crystal, symmetry, system, method, remark, result
gas-phase reaction PdBr → Pd + Br, -, -, a collision-limit estimate on CCSD(T)//PBE0-D3(BJ), not checked against measurements, upper limit of log10 k∞ (k∞ in s⁻¹) at 200 °C -11.9; upper limit of log10 k∞ (k∞ in s⁻¹) at 300 °C -7.4; upper limit of log10 k∞ (k∞ in s⁻¹) at 400 °C -4.3
bare (110)-oriented tungsten surface, -, "Mo atom (bonded to 6 C) of intact adsorbed Mo(CO)6, areal coverage of 0.88 per square nanometer", PBEsol ΔSCF on r²SCAN+rVV10 geometries, "its lab check passed, but had no case like this; its calibration, in a metal, may not carry over; at best metastable, as a reacted form is lower; less sure for a transition metal in a compound", "EB(Mo 3d5/2) (EF = 0, calibrated to one experimental line) 227.85 eV"
H-atom loss on electron ionization of gaseous MoO₂HCl (products: MoO₂Cl⁺ + H + 2 e⁻), -, -, CCSD(T)//ωB97X-D3(BJ), not checked against measurements; some of this molecule's thresholds have a large triples correction, thermochemical threshold Eth(0 K) 12.27 eV
pair of neutral Hg and Bi atoms in vacuum, -, "energies in the center-of-mass system, collision at zero impact parameter, lowest state found", scalar-relativistic ωB97M-V, "not checked against measurements; lacks spin-orbit coupling, which matters here", classical turning point at 1 eV 2.433 angstrom; classical turning point at 3 eV 2.167 angstrom; classical turning point at 10 eV 1.887 angstrom; classical turning point at 30 eV 1.625 angstrom; classical turning point at 100 eV 1.339 angstrom
beta-Si₃N₄, "P6₃/m, No. 176", "migration of the silver interstitial, path: the lowest for long-range travel along one line, charge +1", r2SCAN, not checked against measurements, "minimum eigenvalue of ΔPij = Pij(saddle) − ⟨Pij(ground state)⟩, averaged over orientations, P being the elastic dipole tensor (positive for expansion) -0.3 eV; middle eigenvalue of ΔP = P_saddle − ⟨P_ground state⟩, with ⟨ ⟩ the average over orientations (positive for lattice expansion) 0.3 eV; maximum eigenvalue of the elastic dipole difference P_saddle − ⟨Pgs⟩, with ⟨ ⟩ the average over orientations (positive = expansive) 0.3 eV"
reaction Ru(EtCp)(dmpd)* → Ru(EtCp)* + dmpd* on Ru(0001) precovered with 0.6 dmpd per nm², -, "1.59 nm² cell, dmpd: 2,4-dimethylpentadienyl", harmonic transition-state theory on RPBE//rev-vdW-DF2, "the path may rise further; only an estimate, as no saddle converged; may be too fast, as any rise to the separated fragments isn't counted; further bonds break past the saddle; the reactant is unbound in this method, so this means little", lg(k_fwd/s⁻¹) at 200 °C -1.5; lg(k_fwd/s⁻¹) at 300 °C 0.8; lg(k_fwd/s⁻¹) at 400 °C 2.4
hexagonal La₂O₃, -, "aluminum-on-lanthanum substitution, ground-state configuration in each charge state", DD-r²SCAN, not checked against measurements, "relaxation volume for q = +1, EF at the VBM -3.9 Å^3; V_rel (q = +1, EF = CBM) -3.4 Å^3"
oxygen vacancy near the interface of (0001)-oriented Al₀.₂₅Ga₀.₇₅N with Al₂O₃, -, "a-Al₂O₃/Al₀.₂₅Ga₀.₇₅N(0001) (Ga face) interface 1, site in the a-Al₂O₃ 1.1 Å from the interface, 2 Al + 1 Ga neighbours", HSE06, one site in one model, "net spin magnetic moment in charge state 0 0.00 μ_B; shortest distance between Al atoms on opposite sides of the vacancy, charge state 0 2.71 angstrom"